{"compound": "the gas-phase protolysis Ta(NH2)3I2 + NH3 → Ta(NH2)4I + HI", "method": "PBE0-D3(BJ)//ωB97X-D3(BJ)", "remark": "the same calculation in ωB97M-V missed its lab check on activation energies; the saddle lies below the separated products", "enthalpy barrier at 298 K with respect to the free reactants on the singlet potential energy surface [kJ/mol]": 21.2}